Calculated properties

| Compound | Space group | System | Functional | Remark | Result |
|---|---|---|---|---|---|
| Y3Cu2Ga7 | R-3m | neutral B interstitial, 48-atom cell | DFT (LDA) | - | N(E) within ~0.4 eV of EF 0.338 states/eV per atom |
| Pt10GeSi4 | P-1 | Ga_{Si} center (site 2 of 2), 1 in 8 | r2SCAN+SOC | - | N(E) within ~0.4 eV of EF 0.237 states/eV per atom |
| W3NbS4Te4 | Pm | - | HSE06+D3(BJ) | - | N(E) within ~0.4 eV of EF 0.314 states/eV per atom |
| VTi2Hf3N6 | P3m1 | - | r2SCAN+rVV10 | - | N(E) within ~0.4 eV of EF 0.448 states/eV per atom |
| ZrHfCN | I-4m2 | neutral Hf_{Zr} center (next to 4 C and 2 N), 32-atom cell | HSEsol | - | N(E) within ~0.4 eV of EF 0.199 states/eV per atom |
| Ti4HfN4 | I4/m | neutral Ti_{Hf} center, 36-atom cell | DFT-r2SCAN | - | N(E) within ~0.4 eV of EF 0.464 states/eV per atom |
| NiCo3B4 | Cm | - | DFT-r2SCAN | - | N(E) within ~0.4 eV of EF 0.405 states/eV per atom; energy of mixing ΔE_mix (reference states: NiB and CoB, both in space group Cmcm) -3.663 meV atom⁻¹ |
| IrGe4 | P3121 | Bi substituting for Ge (site 2 of 3), 1 in 24 | DFT-HSE06 | - | N(E) within ~0.4 eV of EF 0.153 states/eV per atom |
| TaVC2 | P4mm | - | DFT-HSE06 | - | N(E) within ~0.4 eV of EF 0.339 states/eV per atom |
| Nb2TaSc3C6 | C2/m | - | DFT-r2SCAN | - | N(E) within ~0.4 eV of EF 0.146 states/eV per atom |
| Al2ZrSc9 | P4/mmm | Sn_{Al} center, 1 in 4 | DFT-r2SCAN | - | N(E) within ~0.4 eV of EF 1.277 states/eV per atom |
| Ga2PtMgSr | C2 | - | BLYP | - | N(E) within ~0.4 eV of EF 0.488 states/eV per atom |
| MoNbO5 | P4/nmm | - | DFT-HSE06 | - | N(E) within ~0.4 eV of EF 0.264 states/eV per atom |
| AlGaCuHf | Pmmm | neutral H_{i} center, 32-atom cell | DFT-PBEsol | - | N(E) within ~0.4 eV of EF 0.321 states/eV per atom |
| SrRuFeGe2 | I-4m2 | Ga substituting for Ge, 10% Ga | DFT-r2SCAN | - | N(E) within ~0.4 eV of EF 0.498 states/eV per atom; spin polarization near EF -24.21 %; total spin moment per cell 10.63 μ_B; highest spin magnetic moment among all atomic sites 2.471 μ_B |
| RhCaGe3 | I4mm | Zr_{Ca} center, 1 in 5 | revTPSS | - | N(E) within ~0.4 eV of EF 0.321 states/eV per atom |
| Co3Mo4 | P6/mmm | - | DFT-PBEsol | - | N(E) within ~0.4 eV of EF 1.106 states/eV per atom; Hill shear modulus 128.7 GPa; Young's modulus (Voigt–Reuss–Hill average) 336.4 GPa; elastic constant C11 460.8 GPa; elastic constant C12 248.7 GPa; elastic constant C13 147.8 GPa |
| RuTaBa2O6 | Cmmm | F_{O} center (next to 2 Ru), 1 in 18 | DFT-HSE06 | - | N(E) within ~0.4 eV of EF 0.004 states/eV per atom; total spin moment per cell 2 μ_B; highest spin magnetic moment among all atomic sites 0.968 μ_B |
| Cu4Ta5Ge4 | P-1 | neutral N_{i} center, 26-atom cell | DFT-HSE06 | - | N(E) within ~0.4 eV of EF 0.256 states/eV per atom |
| Hf3CaN4 | P63/mmc | Zr_{Hf} center (site 1 of 2), 16.7% Zr | M11-L | - | N(E) within ~0.4 eV of EF 0.255 states/eV per atom |
| Pt3Y2MgGe4 | P-4m2 | neutral Pt_{Ge} center (site 2 of 3), 30-atom cell | DFT-r2SCAN | - | N(E) within ~0.4 eV of EF 0.403 states/eV per atom |
| Sn3Sc10Sb3 | P31m | - | DFT-HSE06 | - | N(E) within ~0.4 eV of EF 0.561 states/eV per atom |
| Al11FeLa | P-1 | - | r2SCAN+SOC | - | N(E) within ~0.4 eV of EF 0.433 states/eV per atom |
| Pd9VNb2 | P4/mmm | neutral B_{i} center, 24-atom cell | DFT-r2SCAN | doubtful | N(E) within ~0.4 eV of EF 0.847 states/eV per atom; spin polarization near EF 27.41 %; highest spin magnetic moment among all atomic sites 2.049 μ_B |
| Mn2Au9Ag | P4/mmm | neutral Mn vacancy, 24-atom cell | DFT-PBEsol | not the ground state | N(E) within ~0.4 eV of EF 0.431 states/eV per atom; spin polarization near EF -31.53 %; total spin moment per cell 13.83 μ_B; highest spin magnetic moment among all atomic sites 4.238 μ_B |
| Al6Cu6Ca | C2/m | neutral Al_{Cu} center (site 1 of 2), 26-atom cell | DFT-HSE06 | - | N(E) within ~0.4 eV of EF 0.208 states/eV per atom |
| Pd2GdSi | Pnma | - | HISS | - | N(E) within ~0.4 eV of EF 0.290 states/eV per atom; spin polarization near EF 9.60 %; highest spin magnetic moment among all atomic sites 7.101 μ_B |
| Ti3Bi | Pm-3n | Si substituting for Bi, 1 in 8 | DFT (LDA) | - | N(E) within ~0.4 eV of EF 1.451 states/eV per atom |
| Sn3VS3Se5 | Pm | - | optPBE-vdW | - | N(E) within ~0.4 eV of EF 0.349 states/eV per atom; spin polarization near EF 39.79 %; highest spin magnetic moment among all atomic sites 0.890 μ_B |
| Al4CoIr2 | R-3m | neutral Ir_{Al} center (13-fold site), 28-atom cell | mBEEF | - | N(E) within ~0.4 eV of EF 0.549 states/eV per atom |
| Sn8Ge3Si5 | Pm | As_{Si} center (site 3 of 5), 1 in 10 | DFT-PBEsol | - | N(E) within ~0.4 eV of EF 0.173 states/eV per atom |
| Nb2Si3C5 | P3m1 | - | DFT-r2SCAN | - | N(E) within ~0.4 eV of EF 0.328 states/eV per atom |